Computed values

According to RPBE//rev-vdW-DF2, SiH$_{2}$I on Si-terminated tetragonal MoSi$_{2}$(112) with 14.5 preadsorbed F atoms per nm² (slab area 1.24 × 10⁻¹⁴ cm² per cell) (remark: the same calculation in rev-vdW-DF2 missed its lab check on clean surfaces; the surface itself rearranges; the layer rearranges into a higher form than its reference, and a lower one may exist; the layer has a lower arrangement that the search missed; may include a further rebuilding of the surface) has a ΔE$_{form}$ with SiH$_{4}$, HI and H$_{2}$ gases as the energy reference of 0.42 eV and a change in adsorption energy relative to the clean surface (positive = weaker binding) of 1.55 eV. According to RPBE//rev-vdW-DF2, Al(CH$_{3}$)$_{2}$ adsorbed on Al/Ni-terminated NiAl(110) precovered with 2.4 dmap per nm² (1.64 nm² cell, dmap: 1-dimethylamino-2-propoxide) (remark: the same calculation in rev-vdW-DF2 missed its lab check on clean surfaces; the layer rearranges into a higher form than its reference, and a lower one may exist; the layer has a lower arrangement that the search missed) has a formation energy (reference species: Al(s), CH$_{4}$(g), H$_{2}$(g)) of 0.77 eV. At the optB88-vdW//rev-vdW-DF2 level, AlH(Me-amd) adsorbed on Al/Cu-terminated θ-CuAl2(101) (Me-amd: N,N'-dimethylacetamidinate) (remark: the same calculation in rev-vdW-DF2 missed its lab check) shows an E$_{form}$ using solid Al and CH$_{4}$, NH$_{3}$ and H$_{2}$ gases as references of 2.35 eV. According to HISS, Si on Al's site near the interface of amorphous Al2O3 on amorphous SiO2 (4.9 Å into the amorphous Al2O3 from interface 2, at a site bonded to 5 O, Fermi level at the VBM of amorphous Al2O3, against Si and fcc Al) (remark: one site in one model; includes a wider rearrangement of the stack; not converged with the cell's size; a hybrid's energy for a metal is a doubtful reference; not checked against measurements) has a defect formation energy E$_{f}$ for q = -1 of 9.01 eV. According to HSE06, fluorine substituting for oxygen in amorphous indium zinc oxide with In:Zn = 1:3 (mean across sites, E$_{F}$ at CBM, reservoirs ½F$_{2}$ and ½O$_{2}$) (remark: a learned potential made the glass; not checked against measurements; some sites trap no further electrons) has an E^f (q = +1) of -1.22 eV. At the HISS level, O vacancy close to the Si(001)/Al$_{2}$O$_{3}$ interface (6.7 Å into the amorphous Al2O3 from interface 2, the lower (001) face of Si against Al2O3, at a site bonded to 3 Al, Fermi level at the VBM of Si, against O2 molecules) (remark: one site in one model; not checked against measurements) shows a defect formation energy E$_{f}$ for q = +1 of 5.55 eV and a defect formation energy E$_{f}$ for q = 0 of 6.75 eV. According to HISS, an O vacancy near the interface of ZrO2/SiO2 on Si(001) (0.8 Å into the amorphous SiO2 from interface 3, the second interface of SiO2 with ZrO2, at a site bonded to 1 Si + 2 Zr, Fermi level at the VBM of Si, against O2 molecules) (remark: one site in one model; not converged with the cell's size; not checked against measurements) has a defect formation energy E$_{f}$ for q = +2 of 5.29 eV. At the r²SCAN+rVV10//rev-vdW-DF2 level, CH$_{2}$CH$_{2}$I(ads) on I-precovered Ir(111) with an I areal density of 4.8 × 10^14 cm⁻² (slab area 1.03 × 10⁻¹⁴ cm² per cell) (remark: the same calculation in rev-vdW-DF2 missed its lab check on clean surfaces) shows a ΔE$_{form}$ with CH$_{4}$, HI and H$_{2}$ gases as the energy reference of 1.17 eV and a change in adsorption energy relative to the clean surface (positive = weaker binding) of 0.84 eV. At the RPBE//rev-vdW-DF2 level, CH$_{3}$O(ads) on Ru(10$\bar{1}$5) at a preadsorbed p-cymene coverage of 0.6 nm⁻² (1.69 nm² cell, cymene: p-cymene) (remark: the same calculation in rev-vdW-DF2 missed its lab check on clean surfaces; the search may have missed a lower arrangement of the layer) shows a ΔE$_{form}$ with CH$_{4}$, H$_{2}$O and H$_{2}$ gases as the energy reference of 0.71 eV. According to RPBE//rev-vdW-DF2, H_ad on the Al-terminated Al$_{3}$Ti(110) slab already bearing 3.6 CH$_{3}$CH(CH$_{3}$)O adsorbates per nm² (slab area 1.4 × 10⁻¹⁴ cm² per cell) (remark: the same calculation in rev-vdW-DF2 missed its lab check on clean surfaces) has a ΔE$_{form}$, H$_{2}$(g) reference of -0.13 eV and a change in adsorption energy relative to the clean surface (positive = weaker binding) of -0.15 eV. At the optB88-vdW//rev-vdW-DF2 level, cyclo[C(CH$_{3}$)N(CH$_{3}$)SiHN(CH$_{3}$)]* on NiSi(010), mixed Ni/Si termination, indexed with b < a < c (remark: the same calculation in rev-vdW-DF2 missed its lab check) shows a formation energy referenced to gas-phase CH$_{4}$, NH$_{3}$, SiH$_{4}$ and H$_{2}$ of 2.01 eV. According to HISS, Si_C near the SiO$_{2}$/4H-SiC polar-face interfaces (model 3) (0.5 Å into the 4H-SiC from interface 2, the C face, (000-1), of 4H-SiC against SiO2, at a site bonded to 4 Si, Fermi level at the VBM of 4H-SiC, against Si and graphite) (remark: one site in one model; not converged with the cell's size; not checked against measurements) has a defect formation energy E$_{f}$ for q = +2 of 2.44 eV. At the HISS level, a Si vacancy near the interface of SiO2 on relaxed Si0.25Ge0.75(001) (2.4 Å into the Si0.25Ge0.75 from interface 1, at a site bonded to 2 Ge + 2 Si, Fermi level at the VBM of Si0.25Ge0.75, against Si) (remark: one site in one model; includes a wider rearrangement of the stack; not checked against measurements) shows a defect formation energy E$_{f}$ for q = -1 of 3.88 eV. At the r²SCAN+rVV10//rev-vdW-DF2 level, SiH$_{2}$CH$_{3}$ adsorbate on RhSi(011) in the MnP structure type (axis setting b < a < c), Si-terminated and precovered with 8.8 Cl atoms per nm² (slab area 1.58 × 10⁻¹⁴ cm² per cell) (remark: the same calculation in rev-vdW-DF2 missed its lab check on clean surfaces) shows a ΔE$_{form}$ with CH$_{4}$, SiH$_{4}$ and H$_{2}$ gases as the energy reference of -0.67 eV and a change in adsorption energy relative to the clean surface (positive = weaker binding) of 0.47 eV. At the RPBE//rev-vdW-DF2 level, SiH3SiH2SiH2 adsorbed on Si-terminated tetragonal WSi2(112) precovered with 14.5 F per nm² (1.24 nm² cell) (remark: the same calculation in rev-vdW-DF2 missed its lab check on clean surfaces; the surface itself rearranges; the layer rearranges into a higher form than its reference, and a lower one may exist; the layer has a lower arrangement that the search missed; may include a further rebuilding of the surface) shows a formation energy relative to SiH$_{4}$(g) and H$_{2}$(g) of 1.07 eV and a change in adsorption energy relative to the clean surface (positive = weaker binding) of 1.30 eV. At the RPBE//rev-vdW-DF2 level, Hf(CH3O)(MeCp)2(NH2) adsorbed on Hf/N-terminated HfN(100) (remark: the same calculation in rev-vdW-DF2 missed its lab check) shows a formation energy w.r.t. Hf(s) + CH$_{4}$(g) + H$_{2}$O(g) + NH$_{3}$(g) + H$_{2}$(g) of 12.30 eV. At the HSE06 level, interstitial H near the interface of Al2O3 on In0.5Ga0.5As(110) (0.2 Å into the amorphous Al2O3 from interface 2, the lower (110) face of In0.5Ga0.5As against Al2O3, bonded to 1 As at charge +1, bonded to 1 Al + 1 Ga at charge -1, Fermi level at the VBM of In0.5Ga0.5As, against H2 molecules) (remark: one site in one model; not checked against measurements) shows a defect formation energy E$_{f}$ for q = +1 of -0.37 eV. According to RPBE//rev-vdW-DF2, RuF₂ on the Al/Ru-terminated (110) surface of RuAl (remark: the same calculation in rev-vdW-DF2 missed its lab check) has a formation energy (reference species: Ru(s), HF(g), H$_{2}$(g)) of 0.17 eV. At the HSE06 level, H_i point defect near the interface of a-La$_{2}$O$_{3}$ on a-SiO$_{2}$ (3.0 Å from interface 2 inside amorphous La$_{2}$O$_{3}$, coordinated by 1 La + 1 O in the +1 charge state and by 3 La in the -1 state, Fermi level at the a-La$_{2}$O$_{3}$ valence-band maximum, isolated H$_{2}$ molecule as reference) (remark: one site in one model; the H stays a proton, with its electrons on the stack's own atoms; not converged with the cell's size; not checked against measurements) shows a defect formation energy E$_{f}$ for q = 0 of 1.39 eV. At the r²SCAN level, interstitial O in amorphous In-Zn oxide (In:Zn = 5:1) (at a site where it rests at charge 0 as a peroxide ion, with O bonded to In at 2.19 Å, In at 2.20 Å, In at 2.64 Å, and O bonded to In at 2.13 Å, In at 2.29 Å, Fermi level at the conduction band minimum, against ½O2) (remark: a learned potential made the glass; not checked against measurements, and a related check on crystals missed; one site in one model) shows an E^f (q = -2) of -0.22 eV. At the optB88-vdW//rev-vdW-DF2 level, NH2NH adsorbed on Mo(110) precovered with 12.5 CO per nm² (1.12 nm² cell) (remark: the same calculation in rev-vdW-DF2 missed its lab check on clean surfaces) shows a formation energy relative to NH$_{3}$(g) and H$_{2}$(g) of 0.29 eV and a change in adsorption energy relative to the clean surface (positive = weaker binding) of 0.69 eV. According to HISS, interstitial H near the interface of Si3N4 on the polar faces of GaN (2.3 Å into the GaN from interface 1, the Ga face, (0001), of GaN against Si3N4, bonded to 1 N at charge +1, bonded to 2 Ga at charge -1, Fermi level at the VBM of GaN, against H2 molecules) (remark: one site in one model; not checked against measurements) has a defect formation energy E$_{f}$ for q = +1 of -1.23 eV, a defect formation energy E$_{f}$ for q = 0 of 3.09 eV and a defect formation energy E$_{f}$ for q = -1 of 5.38 eV. At the r²SCAN+rVV10//rev-vdW-DF2 level, MoCp2 adsorbed on Si-terminated Mo5Si3(110) (remark: the same calculation in rev-vdW-DF2 missed its lab check) shows a formation energy (reference species: Mo(s), CH$_{4}$(g), H$_{2}$(g)) of 11.21 eV. At the HSE06 level, interstitial H in amorphous In-Si-Zn oxide (In:Si:Zn = 3:1:2) (mean over 6 sites with 3 In around the hydroxyl's O, Fermi level at the conduction band minimum, against ½H2) (remark: a learned potential made the glass; not checked against measurements) shows an E^f (q = +1) of -0.54 eV. According to HISS, an O vacancy close to the o-Hf$_{0.5}$Zr$_{0.5}$O$_{2}$(100)/a-Al$_{2}$O$_{3}$ heterointerface (4.2 Å into the amorphous Al2O3 from interface 1, at a site bonded to 3 Al, Fermi level at the VBM of orthorhombic Hf0.5Zr0.5O2, against O2 molecules) (remark: one site in one model; not checked against measurements) has a defect formation energy E$_{f}$ for q = +1 of 2.70 eV and a defect formation energy E$_{f}$ for q = 0 of 7.02 eV. At the r²SCAN level, As on Si's site near the interface of pseudomorphic Si0.75Ge0.25 on Si(001) (2.1 Å into the Si0.75Ge0.25 from interface 1, at a site bonded to 4 Si, Fermi level at the VBM of Si0.75Ge0.25, against grey As and Si) (remark: one site in one model; not checked against measurements) shows a defect formation energy E$_{f}$ for q = +1 of 0.01 eV. At the rev-vdW-DF2 level, Al(acac) adsorbed on Al/Cu-terminated η2-CuAl(001) (axes b < c < a) (acac: acetylacetonate) (remark: this method missed its lab check) shows an E$_{form}$ using solid Al and CH$_{4}$, H$_{2}$O and H$_{2}$ gases as references of 2.57 eV. According to DD-PBE0, interstitial O in amorphous In-Ga-Zn oxide (In:Ga:Zn = 2:1:3) (at a site where it rests at charge 0 as a peroxide ion, with O bonded to Zn at 1.98 Å, Zn at 2.06 Å, Zn at 2.07 Å, and O bonded to Zn at 1.92 Å, In at 2.20 Å, Fermi level at the conduction band minimum, against ½O2) (remark: a learned potential made the glass; not checked against measurements, and a related check on crystals missed; a single hole may be bound too weakly; one site in one model) has an E^f (q = -1) of -0.12 eV. At the rev-vdW-DF2 level, atomic O adsorbed on Rh(211) precovered with 5.6 C per nm² (1.07 nm² cell) (remark: this method missed its lab check on clean surfaces; the surface itself rearranges; the layer has a lower arrangement that the search missed) shows a formation energy relative to H$_{2}$O(g) and H$_{2}$(g) of 0.19 eV and a change in adsorption energy relative to the clean surface (positive = weaker binding) of 0.10 eV. According to HSE06, interstitial O in amorphous Ga-Zn oxide (Ga:Zn = 1:2) (mean over sites, Fermi level at the conduction band minimum, against ½O2) (remark: a learned potential made the glass; not checked against measurements, and a related check on crystals missed) has an E^f (q = 0) of 0.81 eV and an E^f (q = -2) of -1.88 eV. According to HISS, Cl interstitial in 1:1:4 (In:Ga:Zn) amorphous In-Ga-Zn oxide (where at charge -1 it settles as chloride, Cl forming 2.32 Å and 2.67 Å bonds to Zn, Fermi level at the bottom of the conduction band, ½Cl$_{2}$ as the reference state) (remark: a learned potential made the glass; not checked against measurements; one site in one model) has an E^f (q = -1) of -1.92 eV. According to HISS, interstitial hydrogen near the Si(001)/SiO$_{2}$ interface (model 3) (1.3 Å into a-SiO$_{2}$ from interface 1, 1 Si neighbours at q = +1, 1 Si neighbours at q = -1, E$_{F}$ = E$_{VBM}$(Si), vs. H$_{2}$ molecules) (remark: one site in one model; not checked against measurements) has a defect formation energy E$_{f}$ for q = +1 of -0.66 eV.